Computed values

crystal & space group & system & theory & remark & result \\
\hline
a-Al2O3 with F at an areal density of 7.2 × 10¹⁴ cm⁻² & - & etch step *AlF + HF(g) → *AlF-F + H (on 1 O) (HF splitting its H-F bond), at a site with one Al that starts bonded to F at 1.78, O at 1.80, O at 1.88, O at 1.88 and O at 1.88 Å, 1.11 nm² cell & rev-vdW-DF2//r2SCAN+rVV10 & not checked against measurements; a lower path may exist; a surface atom is also pulled from its site; one patch of a glass that a learned potential made; one site of one small amorphous model; the surface is metastable, as it has a lower form & intrinsic activation barrier (referenced to the adsorbed reactants) 0.42 eV; transition-state energy relative to the separated reactants -0.50 eV; Ea,rev 0.85 eV \\
the reaction SiHF3* → SiHF2* + F* on Rh(211) & - & - & rev-vdW-DF2 & not checked against measurements & reaction energy E_rxn, non-interacting separate adsorbates 0.11 eV \\
layered hexagonal polymorph of AlN (kept unbuckled) containing 8.33% hafnium in its cation sublattice and 8.33% carbon in its anion sublattice & - & zero pressure, one Al44Hf4C4N44 SQS & r2SCAN & not checked against measurements & energy difference from the wurtzite phase, E − E_wurtzite 197.2 meV per formula unit \\
vapor-phase elimination of atomic Cl from TaCl4(NC4H8) to give TaCl3(NC4H8) & - & ligand: pyrrolidino & r2SCAN-D4//ωB97X-D3(BJ) & not checked against measurements & bond dissociation energy at 0 K 4.04 eV \\
amorphous In-Ga-Zn-O (In:Ga:Zn = 1:1:2) & - & O atom (bonded to 1 Ga and 2 Zn; to 1 Ga and 3 Zn without the defect; 3.53 Å from the defect) at interstitial H (charge +1; as a hydroxyl; nearest metals Zn at 2.3 Å, Zn at 2.6 Å, Zn at 2.6 Å, In at 2.7 Å and In at 2.8 Å) & r2SCAN & not checked against measurements; a learned potential made the glass; without the cell's charged background, about 0.2 eV higher per unit of positive charge; with the core hole its sign may differ & ΔEB(O 1s, initial state) with respect to the pristine-film O average -0.66 eV; initial-state ΔBE(O 1s) vs. the same atom without the defect -0.32 eV \\
amorphous HfF4 & - & reaction Hf* + 4 F* + Al(CH3)3(g) → Hf vacancy + HfF3(CH3)(g) + AlF(CH3)2(g) at a top Hf atom (originally bonded to 6 F), 1.39 nm² cell & RPBE//r2SCAN+rVV10 & r2SCAN+rVV10 missed its lab check on which materials etch; one site of one small amorphous model & overall ΔE per removed atom 0.85 eV \\
clean ruthenium (0001) surface & - & inhibitor layer of ethanol (bound by EtOH → C2H5O* + ½ H2), 1.57 nm² periodic slab, molecular surface concentration 0.6 nm⁻² & r2SCAN+rVV10 & - & fractional coverage based on van der Waals radii 0.12; largest pinhole diameter 10.4 Å; average adsorbate height above the surface (to the top atom of each molecule) 4.5 Å \\
Σ43 (761)[-111] symmetric tilt grain boundary in bcc Nb & - & - & PBEsol & the same calculation in r2SCAN missed its lab check & interfacial energy of the grain boundary 0.808 J/m2 \\
clean copper (111) surface & - & reaction [C6H6N]* + Hf(OtBu)4 → OtBu* + [C6H6N]Hf(OtBu)3 (Hf(OtBu)4 = tetrakis(tert-butoxo)hafnium) at a full inhibitor layer of aniline (bound by aniline → C6H6N* + ½ H2; 5.4 per nm²), 1.48 nm² slab cell, gas phase at 10 Pa & transition-state theory on optB88-vdW//r2SCAN+rVV10 & not checked against measurements; a surface atom is drawn up, over an unknown barrier; with estimated vibrations & EA (Arrhenius) for volatile product desorption at 250 °C 1.84 eV; lg(k_des/s⁻¹) for gaseous product desorption, T = 250 °C 1.9 \\
N2 Ta1 Ti1 & No. 141 & substitutional Al impurity at the Ti site (Al(Ti)), alloy with an ordered atomic arrangement & RPBE on r2SCAN geometries & not checked against measurements & Al impurity formation energy, referenced to bulk Al and bulk Ti 1.45 eV \\
wurtzite GaN & P63mc & Ga on N's site, charge 0, spin 1, about C3v symmetry, nucleus: N with 4 Ga at 1.93 to 1.97 Å, 3.25 Å from the atom with the most spin, mean of 6 alike & PBEsol on HSE06 geometries & - & a_iso(¹⁴N) 10.0 MHz; nitrogen-14 anisotropic hyperfine parameter (A∥ − a)/2 1.77 MHz; ¹⁴N nuclear quadrupole coupling constant 0.35 MHz; integrated spin magnetization in the atom's Voronoi volume 0.075 electrons \\
p(2×1)-O/Mo(110) (0.5 ML, threefold hollow) & - & Ta atom (in C8H24N4Ta; bonded to 4 N, and to 2 O of the surface) of reacted Ta(NMe2)5 (split into C8H24N4Ta (on Mo and O) and C2H6N (on Mo)), areal coverage of 0.89 per square nanometer & r2SCAN ΔSCF on r2SCAN+rVV10 geometries & not checked against measurements; other products may be lower; less sure for a transition metal in a compound & core-level Ta 4f7/2 binding-energy shift (relative to Ta bonded to 5 N in gaseous Ta(NMe2)5, after adding the adsorbate-free surface's work function) 0.97 eV; initial-state part of the Ta 4f7/2 shift (relative to Ta bonded to 5 N in gaseous Ta(NMe2)5, after adding the adsorbate-free surface's work function) 3.01 eV; final-state (screening) part of the Ta 4f7/2 shift (relative to Ta bonded to 5 N in gaseous Ta(NMe2)5, after adding the adsorbate-free surface's work function) -2.04 eV \\
an adlayer of CH on Al-terminated θ-CuAl2(001) & - & 1.46 nm² cell & RPBE//rev-vdW-DF2 & not checked against measurements; the surface itself rearranges & mean formation energy per adsorbate at 9.6 per nm², against CH4(g) and H2(g) 1.45 eV \\
OH-terminated α-cristobalite SiO2(101), 4.9 single SiOH/nm² & - & reaction O-H* + MoOCl4 → O-MoOCl3* + HCl (first ligand exchange), 1.63 nm² supercell & transition-state theory on RPBE//r2SCAN+rVV10 & r2SCAN+rVV10 missed its lab check on barriers; the products lie above the transition state & log₁₀ of the rate of crossing the barrier from the gas, per free site, in s⁻¹, at p = 1 Torr and T = 100 °C -9.8; log₁₀ of the rate of crossing the barrier from the gas, per free site, in s⁻¹, at p = 1 Torr and T = 200 °C -7.6; log₁₀ of the rate of crossing the barrier from the gas, per free site, in s⁻¹, at p = 1 Torr and T = 300 °C -6.2; log₁₀ of the rate of crossing the barrier from the gas, per free site, in s⁻¹, at p = 1 Torr and T = 400 °C -5.1 \\
gaseous Mo(CO)(NO)⁻ & - & singlet, anion of: carbonyl(nitrosyl)molybdenum & PBE0-D3(BJ)//ωB97X-D3(BJ) & the triplet is spin-contaminated, so the true gap may differ much & triplet energy relative to the singlet (without ZPE) 0.21 eV \\
cobalt monosilicide & No. 198 & substitutional Sb impurity at the Si site (Sb(Si)) & RPBE + defect scattering theory & not checked against measurements; only the initial slope, as a whole at.% may add far less; may not be converged with the cell's size & residual resistivity increase per at.% of defects, dilute limit 58.9 μΩ cm per at.% \\
underdense amorphous InGaZnO4 of density 4.75 g/cm³ & - & O atom (bonded to 1 In, 1 Ga and 1 Zn; 2.82 Å from the defect) at an O vacancy (charge 0; the missing O was bonded to 2 In and 1 Ga; nearest metals In at 1.7 Å, Ga at 1.7 Å, In at 1.8 Å, Zn at 3.4 Å and In at 3.8 Å) & LAK on r2SCAN geometries & such values missed their lab check; a learned potential made the glass & C_Q(¹⁷O) 4.79 MHz \\
gas-phase cleavage of the parent ion SO(OH)2⁺ into the fragment ion S(OH)2⁺ and atomic O & - & parent molecule: sulfurous acid & ωB97M-V//ωB97X-D3(BJ) & not checked against measurements & ΔE_diss(0 K) 3.38 eV \\
gas-phase reaction BMe2(NEtMe) → BHMe2 + MeN=CHMe & - & - & PBE0-D3(BJ) & not checked against measurements & enthalpy change of the reaction at 298 K 215.2 kJ/mol; ΔS_rxn at 298 K and 1 bar 179 J/(mol K) \\
one Ru interstitial in hydrogenated amorphous silicon carbide, a-SiC:H, at 42% H & - & q = +2, midgap Fermi level, mean over the most stable site in each supercell & HSE06 on r2SCAN geometries & not checked against measurements; the glass is a bond-switching model & solution energy relative to a free Ru atom -1.58 eV \\
native oxide of tungsten, modeled as amorphous WO3 with 4.1 OH per nm² & - & reaction Ru(cymene)(chd) → C16H21Ru* + H* (by C-H scission; Ru(cymene)(chd) = (1,3-cyclohexadiene)(p-cymene)ruthenium), surface cell area 1.46 nm² & HSE06-D3(BJ)//r2SCAN+rVV10 & not checked against measurements; its electronic state is in doubt; one patch of a glass that a learned potential made & E(adsorbed products) − E(separated reactants) -0.18 eV \\
amorphous In-Ga-Zn oxide (In:Ga:Zn = 1:3:6) & - & In atom (bonded to 4 O; to 5 O without the defect; 3.06 Å from the defect) at an O vacancy holding two H (charge +2; as one H on metal and a hydroxyl; the missing O was bonded to 1 In, 1 Ga and 2 Zn; nearest metals Ga at 1.9 Å, Zn at 2.0 Å, Zn at 2.2 Å, In at 3.1 Å and Ga at 3.5 Å) & HSE06 on r2SCAN geometries & such values missed their lab check, which had only other elements; a learned potential made the glass; the sign means little, as η is near 1 & C_Q (e²qQ/h) of ¹¹⁵In -357 MHz \\
Al/1H-MoTe2 monolayer with one upper-face Te monovacancy (one Al atom, no substrate) & - & at the highest point of the minimum-energy path through the sheet & r2SCAN+rVV10 & - & sheet distortion energy (E_dist) 2.59 eV \\
random bcc W0.5V0.5 at a shear displacement of b/2 on the (110) plane (b = 1/2[1-11]) & - & solute atoms not allowed to segregate & PBEsol on r2SCAN geometries & not checked against measurements & generalized stacking fault energy 1361 mJ/m² \\
c-boron nitride & - & O–O defect pair (O(N)–O(N)), ground-state structure at each charge state q & DD-r2SCAN & not checked against measurements & relaxation volume ΔV_rel of the 0 charge state 4.0 Å³; (dE_f/dε_∥)_min over orientations, (001) biaxial strain, tension positive, q = 0 -254 meV/%; maximum dE_f/dε over defect orientations for biaxial tensile strain in the (001) plane, charge state 0 24 meV/%; rate of change of the formation energy with uniaxial-stress tensile strain along [110], q = 0, lowest value over orientations -309 meV/%; dE_f/dε for uniaxial stress ∥ [110] (ε > 0 in tension, q = 0, max. over orientations) 53 meV/% \\
TiO2 (rutile) & - & (110) film at +3% biaxial strain, space group Ima2, the ideal rutile cell's axes a ≤ b & LDA & not checked against measurements; undoped rutile TiO2 comes out much too soft & average Ti polar off-centering along a 0.000 Å; mean polar displacement Δ_Ti along b 0.000 Å; mean polar off-centring of titanium along the c axis 0.055 Å \\
zinc-blende SiGe & F-43m & vacancy of Si next to a vacancy of Si, an ordered alloy, net spin 1 μB at charge +1 and 0 μB at charge 0 & HISS & the same atoms are lower as another defect; it has rearranged away from the named sites; the spin is unsure; may be a broken-symmetry spin state; such values missed their lab check & Eem for electron capture at q = +1 (vertical, if radiative) 0.97 eV; vertical optical transition energy for electron ionization at q = 0 1.28 eV; vertical emission energy for radiative hole capture at charge state 0 0.07 eV; vertical photoionisation energy for hole release from charge state +1 0.38 eV \\
7.9 H atoms/nm² at the interface between CsCl-type RuAl(110) and CsCl-type RuAl(110) & - & listed in order from bottom to top, close-packed rows aligned in plane & r2SCAN & an idealized interface & ⟨q_Bader⟩ of interlayer H -0.50 e; shortest H-Al contact 1.85 Å; shortest H-Ru contact 1.66 Å \\
amorphous In-Zn mixed oxide with a molar In-to-Zn ratio of 1:1 & - & In atom (bonded to 6 O at 2.12 to 2.35 Å), defect-free, melt-quenched sample 2 & HSE06 on r2SCAN geometries & such values missed their lab check, which had only other elements; a learned potential made the glass & C_Q (e²qQ/h) of ¹¹⁵In 238 MHz \\
NiCp adsorbed on Al/Ni-terminated NiAl(110) precovered with 2.4 Ni(Cp) per nm² & - & supercell area of 1.64 nm² & optB88-vdW//rev-vdW-DF2 & the same calculation in rev-vdW-DF2 missed its lab check on clean surfaces & formation energy, ΔE_form, using solid Ni, CH4 gas and H2 gas as references 5.60 eV \\
gas-phase reaction SiMe3(NiPr2) → SiMe3 + NiPr2 & - & - & a collision-limit estimate on PBE0-D3(BJ) & not checked against measurements & upper limit of log10 k∞ (k∞ in s⁻¹) at 200 °C -19.6; upper limit of log10 k∞ (k∞ in s⁻¹) at 300 °C -12.7; upper limit of log10 k∞ (k∞ in s⁻¹) at 400 °C -7.8 \\
4H polytype of SiC (P6₃mc) in which boron occupies 0.781% of the silicon sites (3.8×10²⁰ dopants per cm³) & - & charge-neutral periodic doping, hexagonal site bonded to 4 carbon atoms, cell fixed to the undoped r2SCAN lattice, dopant site symmetry 3m, no spin-orbit interaction & LAK on r2SCAN geometries & not checked against measurements; another form is close in energy, and other methods may prefer it & Fermi level penetration into the valence band (rigid bands of the pure host, same hole density) 0.087 eV; density of states at the Fermi energy for a rigid-band model of the pristine host with equal hole density 6.7e+21 per eV per cm³ \\